When Se substituting for S (site 1 of 2) in KS [P-62m] (1 in 18) is calculated with LDA (remark: doubtful: it includes the strain energy of another functional's geometry), the energy of substitution is 0.31 eV.
When La$_{4}$Se$_{3}$S [Pm$\bar{3}$m] is calculated with r2SCAN+D3(BJ)-ATM, the ΔE$_{f}$ is -2.33 eV atom⁻¹.
We ran HSE12 on substitutional tin on the arsenic site (SnAs) (site 4 of 4) in In$_{3}$Al$_{2}$PAs$_{4}$ [Imm2] (1 of 20 replaced) (remark: doubtful) and found that its total magnetization of the cell is 1 μB.
We ran HSE12s on HfTa$_{2}$Co$_{4}$Ge$_{2}$Si$_{2}$ [Immm] and found that its calculated band gap is 0.00 eV.
We ran HSE06 on substitutional carbon on the nitrogen site (CN) in HfMoN [P4/nmm] (1 of 8 replaced) and found that its electronic density of states near the Fermi level (within about 0.4 eV) is 0.317 states/eV per atom.
When a neutral Fr vacancy in FrTl2Cl3 [I4/mmm] (30-atom cell) is calculated with HSE06, the calculated largest energy gap near the Fermi level is 4.064 eV and the calculated highest occupied to lowest unoccupied eigenvalue gap is 0.000 eV.
We ran optB88-vdW on substitutional bismuth on the lead site (BiPb) (site 4 of 4) in Pb$_{4}$SnS$_{3}$Se$_{2}$ [Imm2] (1 of 12 replaced) (remark: doubtful: it includes the strain energy of another functional's geometry) and found that its energy of substitution is 0.92 eV.
We ran PBEsol on the (001) surface of Cu8Sn [I4/mmm] (5.6 Å film) and found that its work function Φ is 4.49 eV.